First-principles data

formula  symmetry  case  theory  result  experiment
MnNb2O6  C2/m  -  hybrid DFT (HSE06)  lattice constant a 9.880 Å; lattice constant b 3.766 Å; lattice constant c 6.799 Å; density 4.886 g/cm³; mean distance to the nearest neighbour 1.874 Å; β of the conventional cell 115.2 °  MnNb2O6 (manganocolumbite, Pbcn): density 5.28 g/cm³
SiO2  C2  -  DFT (r2SCAN)  lattice constant a 7.602 Å; lattice constant b 11.96 Å; lattice constant c 4.913 Å; density 1.954 g/cm³; mean distance to the nearest neighbour 1.612 Å; β of the conventional cell 113.8 °  SiO2 (phase not stated): density 2.65 g/cm³ (crystalline)
Li5AgCu4  Cmmm  uniaxial strain ε = -2.25% along [100]  DFT (r2SCAN)  lattice constant a 3.654 Å; lattice constant b 19.80 Å; lattice constant c 3.757 Å; density 4.849 g/cm³; mean distance to the nearest neighbour 2.558 Å; shortest distance from Cu to its first shell of neighbours 2.466 Å  -
AgCd2GaSe4  I-42m  -  DFT (r2SCAN)  lattice constant a 6.082 Å; lattice constant c 11.62 Å; density 5.551 g/cm³; mean distance to the nearest neighbour 2.509 Å  AgCd2GaSe4 (orthorhombic wurtzite superstructure): density 5.763 g/cm³ (calculated from lattice parameters)
KCa2InCl6  R3  -  DFT (r2SCAN)  lattice constant a 7.488 Å; lattice constant c 18.39 Å; density 2.493 g/cm³; mean distance to the nearest neighbour 2.807 Å  -
ScHfGe4  Pm  -  DFT (r2SCAN)  lattice constant a 3.814 Å; lattice constant b 3.751 Å; lattice constant c 7.809 Å; density 7.878 g/cm³; mean distance to the nearest neighbour 2.664 Å; mean distance from Sc to its 10 nearest neighbours 2.896 Å  -
VIrCo  P63/mmc  +0.75% biaxial strain in the (0001) plane  DFT (r2SCAN)  lattice constant a 4.069 Å; lattice constant c 5.200 Å; density 13.46 g/cm³; mean distance to the nearest neighbour 2.433 Å; shortest distance from V to its first shell of neighbours 2.349 Å; longest distance from V to its first shell of neighbours 2.685 Å  -
Lu2BiSbO6  R3  (0001) plane strained biaxially by -1%  DFT-PBEsol  lattice constant a 5.905 Å; lattice constant c 14.97 Å; density 8.559 g/cm³; mean distance to the nearest neighbour 2.118 Å; shortest distance from Sb to its first shell of neighbours 2.078 Å; longest distance from Sb to its first shell of neighbours 2.078 Å  -
In4Al2AsPSb4  C2  under 2 GPa  hybrid DFT (HSE06)  lattice constant a 6.152 Å; lattice constant b 18.47 Å; lattice constant c 6.153 Å; density 5.255 g/cm³; mean distance to the nearest neighbour 2.608 Å; shortest distance from In to its first shell of neighbours 2.583 Å  -
LaBN2  R-3m  (10-10) plane strained biaxially by -2.25%  DFT (r2SCAN)  lattice constant a 3.969 Å; lattice constant c 14.69 Å; density 4.520 g/cm³; mean distance to the nearest neighbour 1.627 Å; shortest distance from B to its first shell of neighbours 1.331 Å; longest distance from B to its first shell of neighbours 1.331 Å  -
Si3GeSn2  I-4m2  -  DFT (r2SCAN)  lattice constant a 4.142 Å; lattice constant c 17.60 Å; density 4.337 g/cm³; mean distance to the nearest neighbour 2.518 Å; shortest distance from Sn to its first shell of neighbours 2.576 Å; longest distance from Sn to its first shell of neighbours 2.580 Å  -
MnHgCl2  C2/m  (010) plane strained biaxially by +2.4%  DFT-PBEsol  lattice constant a 6.300 Å; lattice constant b 3.544 Å; density 5.097 g/cm³; mean distance to the nearest neighbour 2.751 Å; shortest distance from Mn to its first shell of neighbours 2.487 Å; longest distance from Mn to its first shell of neighbours 2.523 Å  -
Ta3Sn  Pm-3n  -  DFT (r2SCAN)  lattice constant a 5.295 Å; density 14.80 g/cm³; mean distance to the nearest neighbour 2.725 Å; shortest distance from Sn to its first shell of neighbours 2.960 Å; longest distance from Sn to its first shell of neighbours 2.960 Å  a = 5.277 Å (A15)
Mg2GaPN4  Pmn21  -  DFT (r2SCAN)  lattice constant a 6.144 Å; lattice constant b 5.633 Å; lattice constant c 5.075 Å; density 3.882 g/cm³; mean distance to the nearest neighbour 1.780 Å; mean distance from P to its 4 nearest neighbours 1.662 Å  -
RhCu4  C2/m  -  DFT-PBEsol  lattice constant a 4.466 Å; lattice constant b 2.581 Å; lattice constant c 10.44 Å; density 9.952 g/cm³; mean distance to the nearest neighbour 2.519 Å; mean distance from Rh to its 12 nearest neighbours 2.595 Å  -
ScAg2In4  P4/mmm  -  DFT (r2SCAN)  lattice constant a 4.666 Å; lattice constant c 7.091 Å; density 7.746 g/cm³; mean distance to the nearest neighbour 2.894 Å  -